PBEsol on HSE06 geometries gives a vacancy of N in wurtzite AlN (P63mc) (charge 0, spin 1/2, about Cs symmetry, nucleus: Al with 4 N at 1.88 to 1.89 Å, 3.05 Å from the atom with the most spin) (remark: the isotropic part lacks core polarization) an a_iso(²⁷Al) of 22.6 MHz and an axial part b of the aluminum-27 hyperfine interaction (A∥ = A_iso + 2b) of 1.69 MHz.
r²SCAN-D4//ωB97X-D3(BJ) predicts that the gas-phase dissociative electron attachment e⁻ + Pt(acac) → Pt⁻ + acac (acac: acetylacetonato) (remark: not checked against measurements) has a thermochemical threshold Eth(0 K) of 1.03 eV.
ωB97M-V//ωB97X-D3(BJ) predicts that gaseous FeCp(CO) (name: carbonyl(cyclopentadienyl)iron) (remark: not checked against measurements; spin-contaminated) has an EA_v of 0.27 eV, an adiabatic electron affinity Eea of 0.55 eV and a vertical electron detachment energy of the anion of 0.77 eV.
r²SCAN+rVV10 gives the reaction Ru(dmbd)(CO)3 → C9H9O3Ru* + H* (by C-H scission; Ru(dmbd)(CO)3 = tricarbonyl(2,3-dimethylbutadiene)ruthenium) on wurtzite CoO(0001) with 5.7 bridging OH per nm² (a model of native cobalt oxide) (lateral cell area: 1.40 nm²) (remark: not checked against measurements) a reaction energy before product desorption, relative to the separated reactants of -0.16 eV.
DFT (r2SCAN) predicts that an interstitial O2 molecule in amorphous In-Ga oxide (In:Ga = 1:1) (at a site beside a void where it rests at charge 0 as a triplet O2 molecule, with O bonded to no metal, and O bonded to no metal, Fermi level at the conduction band minimum, against O2 gas) (remark: a learned potential made the glass; not checked against measurements, and a related check on crystals missed; without dispersion; one site in one model) has a defect formation energy, q = 0 of 0.42 eV, a defect formation energy, q = -1 of 0.01 eV and a defect formation energy, q = -2 of -0.24 eV.
DFT (r2SCAN) predicts that an unsupported 0.27-nm-thick nanosheet with (11-20) faces, made of ruthenium metal (P6_3/mmc) (2 ML, T = 300 K, I ∥ [0001], atomic-sphere projection) (remark: magnetic here, unlike the bulk, perhaps spuriously; functionals differ widely on its moments) has a fraction of the ballistic conductance carried by layer 1 from the top of 45.0 % and a fraction of the ballistic conductance carried by layer 2 from the top of 55.0 %.
DFT-PBEsol gives SrHfO3 (perovskite, 8 f.u.) with N-for-O substitution (×2) and O vacancy (×1) (lowest-energy configuration found, zero stress, space group P1, pseudocubic axes a ≤ b ≤ c, single-domain response at 0 K and constant strain) (remark: the same calculation in r2SCAN+rVV10 missed its lab check) a mean static relative permittivity of 29.9, a static relative permittivity along the a axis of 30.0, a total (electronic + ionic) dielectric constant along b of 31.0 and a static k value in the c direction of 28.6.
HSE06 on r²SCAN geometries predicts that an extra Cu atom in borophosphosilicate glass with 3 B and 2 P per 14 Si (midgap Fermi level) (remark: not checked against measurements; the glass is a bond-switching model) has a charge state with the lowest formation energy of 1 e.
rev-vdW-DF2//r²SCAN+rVV10 gives O3 adsorbate on a bare β-Ga2O3(010) slab (coverage 0.73 × 10¹⁴ cm⁻², molecular state) (remark: its spin isn't that in which it was relaxed; the program warned about an electronic state; the gap nearly closes, so it's sensitive to the cell and method; the surface is metastable, as it has a lower form) a binding energy to the surface (negative if bound) of -1.69 eV.
r²SCAN+rVV10 predicts that the reaction [C2H3O2]* + Mo(C6H6)2 → [C2H3O2]Mo(C6H6)* + C6H6 at a full inhibitor layer of acetic acid (bound by AcOH → C2H3O2* + ½ H2; 5.6 per nm²), less one molecule per cell, on clean TiN(100) (lateral cell area: 1.78 nm²) (remark: not checked against measurements; from a constrained structure, not a true saddle) has a transition-state energy relative to the adsorbed state of 3.68 eV.
DFT (r2SCAN) predicts that interstitial B paired with Ti substituting for Cu in copper (Fm-3m) (supercell of 108 sites, pair distance 2.59 Å, 3 shared host neighbours, B with 6 neighbouring Cu) (remark: not checked against measurements; the lone B has another site of nearly the same energy) has a binding energy (positive for attraction) of 0.267 eV.
r²SCAN molecular dynamics gives the recoil ejection of Si(NH2) from the surface of (10-10) surface of β-Si3N4 bearing 4.5 NH2 and 4.5 NH per nm² (one run with Si(NH2) recoiling as a unit at an initial 18.95 eV along the outward normal, bound to the surface by 3 Si–N bonds, its Si starting 2.23 Å below the uppermost atom, 1.32 nm² supercell at 0 K) a restoring force on Si(NH2) at 65.93 fs of 1.51 eV/Å, a restoring force on Si(NH2) at 79.98 fs of 1.04 eV/Å and a restoring force on Si(NH2) at 96.18 fs of 0.10 eV/Å.
rev-vdW-DF2 gives the reaction Ru(EtCp)2* → Ru(cyclo[C(CHCH3)CHCHCHCH])(EtCp)* + H* on Al-terminated RuAl(100) (remark: this method missed its lab check) an ETS − EIS, with the adsorbed reactant as initial state of 1.18 eV and an ETS − E(gas-phase reactant) of 0.44 eV.
r²SCAN+rVV10//rev-vdW-DF2 predicts that MeCp adsorbed on Ir(111) precovered with 5.6 CO per nm² (simulation cell of 1.61 nm² in the surface plane) (remark: the same calculation in rev-vdW-DF2 missed its lab check on clean surfaces) has a formation energy relative to CH4(g) and H2(g) of 4.85 eV.
r²SCAN with HSE06 band edges + a hydrogenic model with r²SCAN's band mass gives a Si atom occupying a Ga lattice site (Si_Ga) in ordered Ga0.125Al0.875N (Cm) (alloy with an ordered atomic arrangement) (remark: the host's gap may be too narrow; this method missed its lab check) a (0/+1) charge transition level above the VBM of 5.17 eV and a (0/+1) charge transition level below the CBM of 0.06 eV.
binary-encounter-Bethe (BEB) theory on Hartree-Fock orbitals with an ωB97M-V threshold predicts that gaseous SiMe2(OtBu) (name: (tert-butoxo)dimethylsilicon) (remark: not checked against measurements) has a maximum total electron ionization cross section σ_max of 20.8 Å² and an electron energy at the peak of the ionisation cross section of 75 eV.
PBE0-D3(BJ)//ωB97X-D3(BJ) predicts that the gas-phase dissociative ionization e⁻ + 4-CF3C6H4NH2 → C6H6N⁺ (SMILES Nc1cc[c]cc1) + CF3 + 2 e⁻ (parent molecule: 4-(trifluoromethyl)aniline) has a thermochemical threshold Eth(0 K) of 12.19 eV.
PBE0-D3(BJ)/SMD//B3LYP-D4 with 12 explicit outer waters predicts that the aqueous half-reaction [CoCl2(H2O)4]⁺ + e⁻ ⇌ [CoCl2(H2O)4] (remark: the method's mean absolute error on like measurements is 0.19 V) has a standard half-cell reduction potential versus SHE of 2.03 V.
r²SCAN+rVV10 predicts that wurtzite GaN alloyed with In at 16.7% of the cation sites ((0001) thin film under +3% biaxial strain, one quasirandom Ga40In8N48 supercell, monodomain state) (remark: this method missed its lab check) has a d33,f (clamped film, out-of-plane) of 4.26 pm/V.
HISS gives a Ga vacancy near the interface of amorphous Al2O3 on amorphous InGa3Zn2O8 (2.2 Å into the amorphous InGa3Zn2O8 from interface 1) (remark: one site in one model; a metastable level in HSE06; the defect moves or rebonds away from this site; includes a wider rearrangement of the stack; the same calculation in HSE06 missed its lab check) a (-1/-2) charge transition level above the a-InGa3Zn2O8 VBM of 2.58 eV.
r²SCAN on r²SCAN+rVV10 geometries predicts that a Pca2_1 ZrO2 (001) slab in vacuum (6 cation layers) (polar c axis, 1×2 supercell, 1 F⁻ adsorbed on the positive surface and as many O replaced by F on the negative surface per 53 Å² cell) (remark: not checked against measurements; includes the effect of the field from its faces' net charge) has an excess energy normalised to surface area, averaged over both sides, taking the crystal and free HF and H2O at 0 K as zero of 1.331 J/m² and an energy above the monoclinic bulk (space group P21/c), with HF and H2O referenced to the free molecules at 0 K of 419.6 meV per cation.
LAK on r²SCAN geometries predicts that an O atom (bonded to 3 In and 1 Zn; 2.67 Å from the defect) at an O vacancy holding one H (charge -1; as H on metal; the missing O was bonded to 2 In, 1 Ga and 1 Zn; nearest metals Ga at 2.0 Å, In at 2.2 Å, In at 2.2 Å, Zn at 2.3 Å and In at 3.4 Å) in amorphous oxide with a metal composition of In:Ga:Zn = 5:1:3 (remark: such values missed their lab check; a learned potential made the glass; it may ionize in a larger cell; metals trap two of the electrons, and in HSE06 such forms are almost never as stable as charge +1) has a NQCC C_Q for ¹⁷O of -3.29 MHz.
PBE0-D3(BJ)/SMD//B3LYP-D4 predicts that the aqueous cleavage of the Si-N bond of SiH-NH at a corner of the cage Si4(NH)6, whose other corners bear H (a cluster model of silicon nitride) by acid hydrolysis with H3O⁺ (3 additional explicit water molecules, 1 M etchant, associative mechanism) (remark: this method missed its lab check; rough, as its top isn't a saddle; ωB97M-V's Si-N barriers are far below those from measured etch rates) has a largest free energy barrier at 25 °C measured from the reactants or any preceding minimum of 12.8 kJ/mol and a log10(k_Eyring/s⁻¹) per bond at 25 °C with 1 mol/L etchant of 10.5.
a collision-limit estimate on ωB97M(2)//PBE0-D3(BJ) gives the gas-phase reaction GeMe3(dmp) → GeMe3 + dmp (dmp: 3-dimethylaminopropyl) (remark: not checked against measurements) a common logarithm of an upper bound on the high-pressure-limit rate constant in s⁻¹ at 200 °C of -16.2, a common logarithm of an upper bound on the high-pressure-limit rate constant in s⁻¹ at 300 °C of -9.7 and a common logarithm of an upper bound on the high-pressure-limit rate constant in s⁻¹ at 400 °C of -5.2.